CuSn<sub>2</sub>S<sub>4</sub> (space group Fd-3m, cubic) by r2SCAN+rVV10 => ρ<sub>calc</sub> 4.86 g/cm³, energy relative to the most stable decomposition products 38 meV atom⁻¹, cohesive energy 3.79 eV atom⁻¹, DOS(E<sub>F</sub>) 0.40 per eV per atom
BiNF (space group R3m) by r2SCAN+rVV10 => ρ<sub>calc</sub> 9.13 g/cm³, energy relative to the most stable decomposition products 745 meV atom⁻¹, cohesive energy 3.20 eV atom⁻¹, DOS(E<sub>F</sub>) 0.25 per eV per atom
NaBa2Nb4O12 (space group P4/mmm) by r2SCAN => ρ<sub>calc</sub> 5.54 g/cm³, energy relative to the most stable decomposition products 23 meV atom⁻¹, cohesive energy 6.42 eV atom⁻¹, DOS(E<sub>F</sub>) 0.17 per eV per atom
silver iodide (AgI) (space group P3<sub>2</sub>21, trigonal) by r2SCAN+D4 => ρ<sub>calc</sub> 6.34 g/cm³, energy relative to the most stable decomposition products 25 meV atom⁻¹; vs expt.: AgI (cubic): density = 5.683 g/cm³ (303 K)
KNa<sub>2</sub>PO<sub>4</sub> (space group Pna2<sub>1</sub>, orthorhombic) by PBEsol => ρ<sub>calc</sub> 2.66 g/cm³, energy relative to the most stable decomposition products -5 meV atom⁻¹
MgSi7C7 (space group P3m1) by r2SCAN => ρ<sub>calc</sub> 3.17 g/cm³, energy relative to the most stable decomposition products 32 meV atom⁻¹, cohesive energy 6.09 eV atom⁻¹
Sm<sub>2</sub>Zr<sub>3</sub>O<sub>9</sub> (space group P-1, triclinic) by r2SCAN => ρ<sub>calc</sub> 6.63 g/cm³, energy relative to the most stable decomposition products 18 meV atom⁻¹
LiSrO (space group P4/nmm, tetragonal) by r2SCAN => ρ<sub>calc</sub> 3.35 g/cm³, energy relative to the most stable decomposition products 21 meV atom⁻¹, cohesive energy 4.04 eV atom⁻¹, DOS(E<sub>F</sub>) 0.20 per eV per atom
KAg2PS4 (space group I-42m) by revTPSS => ρ<sub>calc</sub> 3.81 g/cm³
Tl2MgNiAl10F36 (space group P-1) by r2SCAN => ρ<sub>calc</sub> 3.92 g/cm³, energy relative to the most stable decomposition products 11 meV atom⁻¹, cohesive energy 5.18 eV atom⁻¹
AlGe<sub>8</sub>As (space group R3m, rhombohedral) by r2SCAN+rVV10 => ρ<sub>calc</sub> 4.99 g/cm³, energy relative to the most stable decomposition products 35 meV atom⁻¹, cohesive energy 4.02 eV atom⁻¹
TiTa<sub>5</sub>Re<sub>4</sub> (space group P4/mmm, tetragonal) by r2SCAN => ρ<sub>calc</sub> 17.33 g/cm³, energy relative to the most stable decomposition products -3 meV atom⁻¹, cohesive energy 7.83 eV atom⁻¹, DOS(E<sub>F</sub>) 0.32 per eV per atom
TiTaO<sub>4</sub> (space group Cmmm, orthorhombic) by r2SCAN => ρ<sub>calc</sub> 7.22 g/cm³, energy relative to the most stable decomposition products 30 meV atom⁻¹, cohesive energy 7.12 eV atom⁻¹, DOS(E<sub>F</sub>) 0.36 per eV per atom
K<sub>2</sub>Cd<sub>6</sub>Te<sub>7</sub> (space group P4<sub>2</sub>nm, tetragonal) by r2SCAN+rVV10 => ρ<sub>calc</sub> 5.07 g/cm³, energy relative to the most stable decomposition products 67 meV atom⁻¹, cohesive energy 2.45 eV atom⁻¹
indium nitride (InN) (space group F-43m, cubic) by r2SCAN+rVV10 => ρ<sub>calc</sub> 6.91 g/cm³, energy relative to the most stable decomposition products 13 meV atom⁻¹, cohesive energy 3.86 eV atom⁻¹; vs expt.: density = 6.97 g/cm³ (cubic, X-ray); InN (P63mc): cohesive energy = 3.86 eV per atom (heats of formation)
LiY<sub>2</sub>MgSn<sub>2</sub>Bi<sub>2</sub> (space group P-4m2, tetragonal) by r2SCAN => ρ<sub>calc</sub> 6.87 g/cm³, energy relative to the most stable decomposition products 61 meV atom⁻¹, cohesive energy 3.49 eV atom⁻¹, DOS(E<sub>F</sub>) 0.21 per eV per atom
bixbyite-type Zr<sub>2</sub>ON<sub>2</sub> (space group Ibca, orthorhombic) by r2SCAN => ρ<sub>calc</sub> 5.77 g/cm³, energy relative to the most stable decomposition products 11 meV atom⁻¹, cohesive energy 7.15 eV atom⁻¹
DyNiSn<sub>4</sub> (space group Cmmm, orthorhombic) by r2SCAN => ρ<sub>calc</sub> 8.29 g/cm³, energy relative to the most stable decomposition products 131 meV atom⁻¹, DOS(E<sub>F</sub>) 0.38 per eV per atom
Na<sub>3</sub>Au<sub>5</sub>S<sub>4</sub> (space group Ccce, orthorhombic) by r2SCAN => ρ<sub>calc</sub> 7.08 g/cm³, energy relative to the most stable decomposition products -3 meV atom⁻¹, cohesive energy 3.30 eV atom⁻¹
BaSrMg<sub>4</sub>BiAs<sub>3</sub> (space group C2/m, monoclinic) by r2SCAN => ρ<sub>calc</sub> 4.51 g/cm³, energy relative to the most stable decomposition products 40 meV atom⁻¹, cohesive energy 3.19 eV atom⁻¹
B<sub>3</sub>AsSe<sub>2</sub> (space group R3m, rhombohedral) by r2SCAN+rVV10 => ρ<sub>calc</sub> 4.78 g/cm³, cohesive energy 4.71 eV atom⁻¹
zirconium diboride (ZrB<sub>2</sub>) (space group I4<sub>1</sub>/amd, tetragonal) by r2SCAN => ρ<sub>calc</sub> 6.08 g/cm³, energy relative to the most stable decomposition products 61 meV atom⁻¹, cohesive energy 7.03 eV atom⁻¹, DOS(E<sub>F</sub>) 0.03 per eV per atom; vs expt.: ZrB2 (P6/mmm): density = 6.08 g/cm³, cohesive energy = 484.15 kcal/mol, or 6.9983 eV per atom (derived from the formation enthalpy)
La<sub>2</sub>AgSi<sub>3</sub> (space group P-6m2, hexagonal) by r2SCAN => ρ<sub>calc</sub> 5.71 g/cm³, cohesive energy 4.78 eV atom⁻¹, DOS(E<sub>F</sub>) 0.523 per eV per atom
HfSnO<sub>3</sub> (space group R3m, rhombohedral) by r2SCAN => ρ<sub>calc</sub> 7.97 g/cm³, energy relative to the most stable decomposition products 144 meV atom⁻¹, cohesive energy 6.33 eV atom⁻¹
K<sub>2</sub>CdZnP<sub>2</sub> (space group Pmm2, orthorhombic) by r2SCAN+rVV10 => ρ<sub>calc</sub> 3.42 g/cm³, energy relative to the most stable decomposition products 31 meV atom⁻¹, cohesive energy 2.49 eV atom⁻¹
Hf<sub>2</sub>Ni (space group Fd-3m, cubic) by r2SCAN => ρ<sub>calc</sub> 12.63 g/cm³, energy relative to the most stable decomposition products 41 meV atom⁻¹, cohesive energy 6.09 eV atom⁻¹, DOS(E<sub>F</sub>) 0.87 per eV per atom
delafossite CuGaO2 (space group R-3m) by r2SCAN+U+rVV10 => ρ<sub>calc</sub> 6.34 g/cm³, energy relative to the most stable decomposition products -33 meV atom⁻¹; vs expt.: density = 6.034 g/cm³ (X-ray)
BiTh<sub>3</sub>Te<sub>2</sub> (space group P-3m1, trigonal) by r2SCAN+rVV10 => ρ<sub>calc</sub> 11.06 g/cm³, energy relative to the most stable decomposition products 7 meV atom⁻¹, cohesive energy 5.48 eV atom⁻¹, DOS(E<sub>F</sub>) 0.55 per eV per atom
Cs<sub>2</sub>BeGeTe<sub>4</sub> (space group Cc, monoclinic) by r2SCAN+rVV10 => ρ<sub>calc</sub> 4.80 g/cm³, energy relative to the most stable decomposition products 6 meV atom⁻¹, cohesive energy 3.15 eV atom⁻¹
BaSr<sub>7</sub>Ac<sub>8</sub>Ga<sub>8</sub>Ti<sub>8</sub>O<sub>48</sub> (space group F-43m, cubic) by PBE0 => ρ<sub>calc</sub> 7.36 g/cm³, energy relative to the most stable decomposition products 7 meV atom⁻¹
Nb<sub>3</sub>TeBr<sub>3</sub>Cl<sub>4</sub> (space group P3m1, trigonal) by r2SCAN+rVV10 => ρ<sub>calc</sub> 4.57 g/cm³, energy relative to the most stable decomposition products 28 meV atom⁻¹, cohesive energy 4.27 eV atom⁻¹
ScMo<sub>2</sub>C<sub>3</sub> (space group P6<sub>3</sub>/mmc, hexagonal) by r2SCAN => ρ<sub>calc</sub> 6.99 g/cm³, energy relative to the most stable decomposition products 8 meV atom⁻¹, cohesive energy 6.71 eV atom⁻¹, DOS(E<sub>F</sub>) 0.40 per eV per atom